HfSSe, sheet by DFT-LDA => electron affinity 5.30 eV
MgZnSSe (P3m1, No. 156), neutral V_Se (next to 1 Mg and 3 Zn), simulation box of 48 atoms by HSEsol => theoretical widest gap near the Fermi level 1.873 eV, theoretical gap between filled and empty levels 1.873 eV
Ni2AuInBi (11-20) surface (P3m1, No. 156), film 4.4 angstroms in thickness by DFT (PBEsol) => surface energy 1.05 J/m²
MgCaO2 (R-3m, No. 166) by hybrid DFT (HSE06) => theoretical widest gap near the Fermi level 6.078 eV, theoretical gap between filled and empty levels 6.078 eV
ZnGaPS (R3m, No. 160) by DFT (r2SCAN) => lattice constant a 3.832 Å, lattice constant c 18.82 Å
Cs3RbCl4 (Im-3m) by DFT (r2SCAN) => mean electron effective mass 0.41 electron masses
HfSnO4 (Pnc2), (010) surface, 4.9 Å film by DFT (r2SCAN) => electron affinity 5.15 eV
Y2TaNbO8 (C2, No. 5), Hf_Y (site 1 of 2), 1 in every 4 substituted by PBE0@PBE => theoretical widest gap near the Fermi level 3.835 eV, theoretical gap between filled and empty levels 2.083 eV, net spin moment of the cell 1 μB, largest spin moment on one atom 0.639 μB
SnSiO4 (C2, No. 5) by DFT (PBEsol) => theoretical band gap 2.44 eV
Hf2ZrCN2 (110) surface (I4mm, No. 107), film 9.1 angstroms in thickness by DFT (r2SCAN) => mean distance to the nearest neighbour 2.188 Å, distance between the film's outermost nuclei 7.011 Å, shortest distance between two atoms 2.078 Å
WVS2Se2 (P3m1, No. 156) by DFT (r2SCAN) => density of states within about 0.4 eV of the Fermi level 0.186 states/eV per atom, spin polarisation near the Fermi level -44.10 %, largest spin moment on one atom 0.992 μB
Li2PbTa2O7 (I4/mmm, No. 139), Zn_Li, 1 in every 4 substituted by PET-OMat-S (machine-learned potential) => substitution energy 2.68 eV
CaB3C3 (R3m, No. 160) by DFT (PBEsol) => lattice constant a 6.521 Å, lattice constant c 5.654 Å
rhombohedral sodium metaniobate (R3c, No. 161), N_O, 16.7% N substitution by DFT (PBE) => lattice constant a 5.618 Å, lattice constant c 13.84 Å, mean distance from the doped site to its nearest neighbour 2.027 Å, change in volume per atom 1.918 %
Ti2AuCu (P4mm, No. 99) by PET-OMAD-S (machine-learned potential) => bulk modulus 141 GPa
LaSn2Pb (P4/mmm, No. 123) by PET-OMAD-S (machine-learned potential) => shear modulus (Hill average) 15.05 GPa, Young's modulus (Hill average) 41.28 GPa, highest zone-centre vibration of the computed cell 130.0 cm⁻¹, energy of mixing from LaSn3 and LaPb3 in the Pm-3m structure 0.668 meV/atom, Poisson's ratio (Hill average) 0.371, longitudinal speed of sound in a polycrystal 2.895 km/s